DFT results

Calculations on AgHgCdInS4 (I-4) with r2SCAN+rVV10 yield a net magnetization of 0.00 μB per atom.
With r2SCAN, we obtain for Ti8CN7 (Fm-3m) a net magnetization of 0.00 μB per atom.
With r2SCAN+rVV10, we obtain for BiGeO$_4$ (P2/c, no. 13) a net magnetization of 0.00 μB per atom.
Calculations on AgNa$_2$PS$_4$ (I$\bar{4}$, no. 82) with r2SCAN yield a net magnetization of 0.00 μB per atom.
Calculations on GaSiAsSe (R3m, no. 160) with vdW-DF3-opt2 yield a net magnetization of 0.00 μB per atom.
Calculations on TiUCrO$_6$ (P312, no. 149) with r2SCAN yield a net magnetization of 0.44 μB per atom.
Calculations on PdSi$_4$O$_9$N$_2$ (P$\bar{1}$, no. 2) with r2SCAN+rVV10 yield a net magnetization of 0.00 μB per atom.
Calculations on InLi$_3$P$_2$ (I$\bar{4}$2d, no. 122) with HSE06 yield a net magnetization of 0.00 μB per atom.
Calculations on BiNiO3 (P21/c) with r2SCAN yield a net magnetization of 0.00 μB per atom.
With r2SCAN, we obtain for SiBCP (P3m1, no. 156) a net magnetization of 0.00 μB per atom.
Calculations on Sc2GeSb (Cmcm) with r2SCAN yield a net magnetization of 0.00 μB per atom.
Calculations on Nb$_2$Ta$_9$HfC$_6$ (Cm, no. 8) with r2SCAN yield a net magnetization of 0.00 μB per atom.
Calculations on GaInZn$_2$Li$_2$P$_4$ (Pmm2, no. 25) with HSE06 yield a net magnetization of 0.00 μB per atom.
With r2SCAN, we obtain for Mn$_2$HF$_3$ (P4$_2$/m, no. 84) a net magnetization of 0.00 μB per atom.
Calculations on VRu$_2$O$_6$ (P4$_2$/mnm, no. 136) with r2SCAN yield a net magnetization of 0.02 μB per atom.
Calculations on RbB$_2$AsO$_6$ (Pna2$_1$, no. 33) with r2SCAN yield a net magnetization of 0.00 μB per atom.
Calculations on SnCdCs$_2$ (P4$_2$/m, no. 84) with r2SCAN+rVV10 yield a net magnetization of 0.00 μB per atom.
Calculations on Se$_5$S (P2/c, no. 13) with r2SCAN yield a net magnetization of 0.00 μB per atom.
Calculations on NbTa$_3$Cu$_2$O$_{11}$ (P2$_1$, no. 4) with r2SCAN+U yield a net magnetization of 0.00 μB per atom.
With rev-vdW-DF2, we obtain for Ta$_4$BTe$_4$ (Pbam, no. 55) a net magnetization of 0.00 μB per atom.
With r2SCAN, we obtain for AuSi3C4As (P3m1) a net magnetization of 0.00 μB per atom.
Calculations on Hg$_2$KF$_5$ (P2$_1$/c, no. 14) with r2SCAN yield a net magnetization of 0.00 μB per atom.
With r2SCAN+U, we obtain for Ba3SrHgMn2O9 (P321) a net magnetization of 0.00 μB per atom.
Calculations on Ga$_4$In$_6$Te$_{25}$ (C2/m, no. 12) with r2SCAN+rVV10 yield a net magnetization of 0.00 μB per atom.